DFT (r2SCAN) gives Co at the Σ5 (210)[001] symmetric tilt grain boundary in fcc Ir (substituting for Ir 1.2 Å from the boundary plane, one solute atom per 0.83 nm²) (remark: this method missed its lab check) a dopant or impurity segregation energy, bulk Ir substitutional site as zero (negative if trapped) of -0.21 eV.